Simulation summary

* intermetallic Nb5In (space group P4/mmm), (110) surface, film 9.6 angstroms in thickness: HISS work function 4.72 eV
* intermetallic Rh5Pt3 (space group P4/mmm), (110) surface, film 3.8 angstroms in thickness: r2SCAN meta-GGA work function 5.59 eV
* intermetallic Rh3Pd (space group P4/mmm), (110) surface, film 3.8 angstroms in thickness: GAM work function 4.87 eV
* intermetallic CaFeSn3 (space group I4mm), (100) surface, film 7.1 angstroms in thickness: r2SCAN meta-GGA (remark: doubtful: the cells may differ in a second way, such as a distortion that only some of them made, so their differences needn't come from the stated change) work function 3.98 eV